Calculated properties

HSE06 hybrid DFT run on monoclinic HfO2, iron interstitial, spin magnetic moments of 3 and 2 μB in charge states +1 and 0, respectively (remark: a lower electronic state was found; such energies were too low in their lab check) finished: E_abs for electron photoemission to the conduction band from q = 0 (vertical) = 2.11 eV